Computed values

According to PBEsol on rescaled r2SCAN geometries, one S atom captured by the Pt monovacancy in PtAl2 intermetallic [Fm-3m, no. 225] (sulfur with 8 Al in its first coordination shell) (remark: not checked against measurements; the lowest interstitial has a host atom off its site, which may take a high barrier to reach; in the undisturbed crystal it would dissolve less, bind to vacancies much more strongly and perhaps move faster) has a binding energy of interstitial S to the vacancy (positive if they attract, without zero-point energy) of 2.15 eV and a binding energy of interstitial S to the vacancy (positive if they attract, with zero-point energy from r2SCAN) of 2.15 eV.